First-principles data

- ruthenium [P6₃/mmc], impurity-diffusion jump of one iridium atom into a neighboring ruthenium vacancy, 2.64 Å jump with fractional vector 0.33, 0.67, 0.5: RPBE (remark: not checked against measurements) forward hop barrier 2.46 eV
- thermal ALD of NiSi₂ on a silicon-terminated NiSi₂(111) substrate with bis(cyclopentadienyl)nickel as the precursor followed by Si₃H₈ as the co-reactant, doses: 10 Pa for 2 s then 100 Pa for 10 s, with 5 s purges: a mean-field microkinetic model on rev-vdW-DF2 (worse than guessing on published processes) (remark: this model missed its lab check; growth from the precursor alone may be false; the model has no sink for the precursor's carbon, so any that stays limits growth; self-limited growth, off the film's composition) net GPC (Ni, 100 °C) 9.7 atoms/nm², net GPC (Si, 100 °C) 11 atoms/nm²
- gaseous ReF4, name: rhenium tetrafluoride: CCSD(T)//ωB97X-D3(BJ) (remark: not checked against measurements; a ground state's spin is unsure) EA_ad 3.13 eV, vertical detachment energy (VDE) of the anion 3.25 eV
- (001)Si/SiO₂ structure, Si dangling bond (backed by two Si and one O) with added F (charge 0; 0.7 Å into the Si from the interface; nearest its centre are F at 0.8 Å, Si at 0.8 Å and O at 2.0 Å) in a stack: PBEsol on HSE06 geometries (remark: atoms' shifts narrowly missed their lab check; one small model of the interface) defect-induced O 1s BE shift in the initial-state approximation (one atom, 3.8 Å from the defect center) 0.00 eV, defect-induced Si 2p core-level binding energy shift (initial-state approximation, mean of 2 atoms at 3.9 Å from the defect centre) 0.02 eV, defect-induced Si 2p core-level binding energy shift (initial-state approximation, mean of 2 atoms at 4.0 Å from the defect centre) 0.01 eV, defect-induced O 1s BE shift in the initial-state approximation (one atom, 4.1 Å from the defect center) -0.08 eV, defect-induced Si 2p BE shift in the initial-state approximation (one atom, 4.1 Å from the defect center) -0.02 eV, defect-induced O 1s BE shift in the initial-state approximation (one atom, 4.2 Å from the defect center) -0.05 eV
- Al₁₃Os₄ [C2/m], r2SCAN structure, axes b < c < a: PBEsol + Boltzmann transport with a constant mean free path (remark: the same calculation in r2SCAN missed its lab check; so anisotropic that a polycrystal's value can lie far from the mean) direction-averaged initial slope dρ_H/dB of the ordinary Hall resistivity at 295 K (negative if electron-like) 8.28 ×10⁻¹⁰ m³/C
- Sr in place of Hf at the 180° domain wall on (100) in polar orthorhombic (Pca21) HfO2, with the tetragonal pattern kept and the polar layers in register, charge -2, defect at (0, 0, 0) of the non-polar parent's cell, one defect per 51 Å² of wall: HSE06 on r2SCAN+rVV10 geometries (remark: not checked against measurements; the fixed cell favours places midway through a step; uncorrected for its images' field, which can attract the wall) E_bind (defect–wall, positive when attractive) 0.163 eV
- Gd-doped wurtzite GaN with Gd on 8.33% of cation sites, stress-free, one quasi-random Ga44Gd4N48 cell, uniform polarization reversal through the layered hexagonal structure: r2SCAN+rVV10 (remark: not checked against measurements) ΔEsw (switching barrier) 423.0 meV per formula unit, end-point energy difference of the switching path (final minus initial) at fixed dopant arrangement 0.5 meV per formula unit
- a-In-Ga-O (cation ratio In:Ga = 3:1), O atom (neighbours In at 2.04 Å (which has 5 O), In at 2.14 Å (6 O), In at 2.17 Å (5 O); 5.48 Å from the defect) at an O vacancy holding one H (charge 0; as H on metal; the missing O was bonded to 2 In and 2 Ga; nearest metals Ga at 2.0 Å, In at 2.3 Å, Ga at 2.4 Å, In at 2.4 Å and Ga at 3.4 Å): r2SCAN (remark: not checked against measurements; a learned potential made the glass; it may ionize in a larger cell; this form is never the stable one in HSE06) A_iso(¹⁷O) -65.1 MHz, smallest-magnitude principal value of the ¹⁷O hyperfine tensor -55.8 MHz, ¹⁷O hyperfine principal value (intermediate in magnitude) -56.0 MHz, ¹⁷O hyperfine principal value (largest in magnitude) -83.6 MHz
- elementary step CH₃CH₂OH* + Br* → CH₃CH₂O* + HBr* on Mo(110): harmonic transition-state theory on optB88-vdW//rev-vdW-DF2 (remark: the same calculation in rev-vdW-DF2 missed its lab check on barriers) base-10 logarithm of the per-site forward rate constant in s⁻¹ at 200 °C and unit coverages 0.7, base-10 logarithm of the per-site forward rate constant in s⁻¹ at 300 °C and unit coverages 2.8, base-10 logarithm of the per-site forward rate constant in s⁻¹ at 400 °C and unit coverages 4.2, log10 of the reverse rate coefficient in s⁻¹ per surface site at 300 °C, for unit coverages of the reacting species 9.5
- α-quartz SiO2(0001) with 9.7 geminal silanols per nm², Cl atom (in Cl3Hf; bonded to Hf; one of 3 alike) of the adsorbed product of the step O-H* + HfCl4 → O-HfCl3* + HCl, coverage 0.70 per nm²: PBEsol ΔSCF on r2SCAN+rVV10 geometries (remark: its lab check passed, but had no case like this; the product may have lower forms) Cl 2p3/2 binding energy (referenced to the vacuum level of the adsorbate-free surface, calibrated to one measured line) 204.81 eV
- electron-induced loss of a singly charged iodine cation from gas-phase YI₃ leaving neutral YI₂ and 2 free electrons: B2GP-PLYP-D3(BJ)//ωB97X-D3(BJ) (remark: not checked against measurements; includes a large, rough spin-orbit shift) thermochemical threshold Eth(0 K) 14.11 eV
- gaseous ZnEt(NCO), name: ethyl(isocyanato)zinc: binary-encounter-Bethe (BEB) theory on Hartree-Fock orbitals with an ωB97M-V threshold (remark: not checked against measurements) maximum of the total ionization cross section σ_ion(E) for electron collisions 12.0 Å², energy of the electron-impact ionisation cross-section maximum 86 eV
- IGZO [P2/m], oxygen–hydrogen defect pair (Oᵢ–Hᵢ), Ga and Zn ordered in rows, charge -1, atom: O with 1 H at 0.96 Å, 1 Ga at 1.92 Å, 2 Zn at 1.93 to 1.94 Å and 3 O at 2.35 to 2.40 Å, part of the defect: r2SCAN ΔSCF (remark: such values missed their lab check) O 1s core-level shift with respect to the site-averaged pristine bulk value 0.23 eV, initial-state contribution to the O 1s core-level shift relative to the average over O sites in the perfect crystal -0.70 eV, final-state term of the O 1s CLS (referenced to the mean of all O sites in the defect-free bulk) 0.93 eV
- HfO₂ (amorphous, 6.7 surface OH per nm²), C atom (bonded to H and 2 C; one of 5 alike) of intact adsorbed aniline, coverage 0.84 per nm²: HSE06 ΔSCF on r2SCAN+rVV10 geometries (remark: its lab check passed, but had no case like this; one small patch, and a learned potential made the glass) C 1s binding energy (referenced to the vacuum level of the adsorbate-free surface, calibrated to one measured line) 289.54 eV
- SiCl₃OH adsorbed on Si-terminated t-MoSi₂(112): rev-vdW-DF2 (remark: this method missed its lab check on binding energies) harmonic-oscillator adsorption free energy at 10 Pa, 200 °C 0.73 eV, harmonic-oscillator adsorption free energy at 10 Pa, 300 °C 0.99 eV, harmonic-oscillator adsorption free energy at 10 Pa, 400 °C 1.24 eV
- gas-phase reaction Pd(acac)2 → Pd(acac) + acac, acac: acetylacetonato: a collision-limit estimate on r2SCAN-D4//PBE0-D3(BJ) (remark: not checked against measurements) upper-limit estimate of log10(k∞ / s⁻¹) at T = 200 °C -18.4, upper-limit estimate of log10(k∞ / s⁻¹) at T = 300 °C -11.3, upper-limit estimate of log10(k∞ / s⁻¹) at T = 400 °C -6.3
- the reaction CCHC* → CHC* + C* on Rh(111) precovered with 13.9 O per nm², 1.01 nm² cell: RPBE//rev-vdW-DF2 (remark: the saddle has no imaginary mode on a rigid slab; the surface itself rearranges; the layer rearranges into a higher form than its reference, and a lower one may exist; the barrier may be too low, as DFT didn't follow the whole path) ETS(covered) − ETS(clean), both relative to the gas phase 4.57 eV
- NH₂ on fluorinated monoclinic ZrO₂(1̄11) with 18.0 F/nm², coverage 0.75 per nm², intact: r2SCAN+rVV10 (remark: the surface is metastable, as it has a lower form) deformation energy of the substrate 0.37 eV, E_def(adsorbate) 0.03 eV, interaction energy of the deformed adsorbate and surface -1.51 eV, non-local dispersion part of the adsorption energy -0.16 eV, adsorption ΔZPE 0.13 eV, highest harmonic ν̃ of the adsorbate 3532 cm-1
- charge-compensated Sc-doped tetragonal HfO₂ (P42/nmc) with Sc on 12.5% of cation sites and vacancies on 3.12% of O sites, clamped to the polar phase's (111) plane at -2% biaxial strain, in its own lowest orientation, one quasi-random Hf28Sc4O62 cell: r2SCAN+rVV10 (remark: the tetragonal cell is distorted, and is tetragonal only on average) average Bader charge of Sc 2.11 e, average Bader charge of Hf 2.73 e, average Bader charge of O -1.37 e
- titanium nitride [Fm3̄m], in hydrostatic tension: PBEsol (remark: not checked against measurements; in r2SCAN an instability sets in before the peak) theoretical strength in hydrostatic tension at the first true-stress peak 51.0 GPa, mean linear engineering strain at peak stress 16 %
- Σ3 (112)[11̄0] STGB in fcc Al: RPBE (remark: the same calculation in r2SCAN missed its lab check) grain boundary energy 0.376 J m⁻²
- Sc-doped wurtzite GaN with Sc on 41.7% of cation sites, (0001) film at +2% biaxial strain, one quasi-random Ga28Sc20N48 cell, uniform polarization reversal through the layered hexagonal structure: r2SCAN+rVV10 (remark: this method missed its lab check; real films switch at far lower fields) intrinsic coercive field from the maximum slope of the switching path, forward 14.9 MV/cm, homogeneous-switching coercive field from the path's steepest slope, backward 15.0 MV/cm
- reaction 7 CoSi(s) + Co(acac)3(g) → 4 Co2Si(s) + 3 SiO2(s) + 39/4 C(s) + 21/4 CH4(g), acac: acetylacetonate: optB88-vdW//rev-vdW-DF2 (remark: this method missed its lab check, putting depositions too far uphill) electronic energy of reaction -16.03 eV, free energy of reaction, ΔGr, at 200 °C and a partial pressure of 1 bar for each gas -18.34 eV, free energy of reaction, ΔGr, at 300 °C and a partial pressure of 1 bar for each gas -18.74 eV, free energy of reaction, ΔGr, at 400 °C and a partial pressure of 1 bar for each gas -19.13 eV
- amorphous InGaZnO_x (In/Ga/Zn molar ratio 1/4/1), Ga atom (bonded to 4 O; 3.35 Å from the defect) at interstitial H (charge -1; as H on metal; nearest metals Ga at 1.6 Å, Ga at 2.2 Å, Ga at 3.2 Å, Ga at 3.3 Å and In at 3.4 Å): r2SCAN (remark: not checked against measurements; a learned potential made the glass; usually not the lowest form at this charge; includes a lasting rearrangement of the glass; without the cell's charged background, about 0.2 eV higher per unit of positive charge; with the core hole its sign may differ) Ga 1s binding energy shift in the initial-state approximation, relative to the Ga mean in the pristine film 0.15 eV, ΔEB(Ga 1s, initial state) with respect to the same site in the defect-free cell -0.02 eV